Calculated properties

With r2SCAN+rVV10, we obtain for 1T-SiTe2 (under biaxial strain of -1.2% in the (0001) plane) an energy relative to the unstrained cell of 3.379 meV/atom and a mean in-plane stress, positive in tension of -1.712 GPa.
With r2SCAN+SOC, we obtain for LaAcCs2Se2S2 (space group No. 10) a mean electron mass of 0.56 m_e.
Calculations on AuK4I2Cl (space group No. 10) with GGA-PBEsol yield a volume of 38.0 Å³/atom.
Calculations on Zr2Cu3Si (space group R-3m) (on the lattice of Zr2Rh3Si) with DFT-LDA (remark: doubtful: a missing or small moment may come from starting with too little spin, or none) yield a net moment of 0.00 μB/atom.
With HSE, we obtain for Cd4SbAsBr2 (space group I-4) an energy of formation of -0.48 eV/atom.
With PET-OMat-S (machine-learned potential), we obtain for PtMn2W (space group No. 123) a shear modulus (Hill average) of 94.80 GPa, a Young's modulus (Hill average) of 211.4 GPa, an elastic constant C11 of 164.9 GPa, an elastic constant C12 of -3.18 GPa, an elastic constant C13 of 97.33 GPa and an elastic constant C33 of 227.8 GPa.
Calculations on Cu4Ni (space group No. 87) (under biaxial strain of +2.4% in the (001) plane) with EAM (force field) (remark: without LO-TO splitting) yield a top optical phonon of 232 cm-1.
Calculations on TlErSe2 (space group No. 166) with HSE yield a volume of 28.9 Å³/atom.
Calculations on GaMnSi (space group No. 139) with SG4 yield a density of states within about 0.2 eV of the Fermi level of 0.665 states/eV per atom.
With MACE-MPA-0 (machine-learned potential), we obtain for TaSc2LiO6 (space group No. 146) (under biaxial strain of +0.75% in the (0001) plane) a volume of 12.0 Å³/atom.
Calculations on TiNiSi4 (space group R-3m) with GGA-PBEsol yield a lowest optical phonon at the zone centre (negative if imaginary) of 157.1 cm⁻¹, a resistivity from phonons at 300 K (in the basal plane) of 38.71 μΩ cm, a resistivity from phonons at 300 K (along c) of 21.78 μΩ cm, an electron-phonon coupling constant λ of 0.276 and an electrons' mean free path at 300 K of 8.127 nm.
With GGA-PBEsol, we obtain for ordered Cd0.75Zn0.25Se0.25Te0.75 (space group No. 160) (biaxially strained by -2.25% in the (10-10) plane, cell otherwise fixed) a lowest optical phonon at the zone centre (negative if imaginary) of 19.07 cm⁻¹.
Calculations on Cd3ZnSe3Te (space group Cm) (+0.75% uniaxial strain along [100]) with HSE yield a volume of 29.0 Å³/atom.
With HSE, we obtain for ZrW2S5Se (space group Cm) (+0.75% biaxial strain in the (001) plane) a computed band gap of 0.00 eV.
Calculations on CsRbSn2F6 (space group Amm2) with PET-MAD-S 1.6 (machine-learned potential) (remark: without LO-TO splitting) yield a top optical phonon of 495 cm-1.
Calculations on ordered Hg0.5Cd0.5S (space group No. 8) with HSE yield a volume of 25.7 Å³/atom.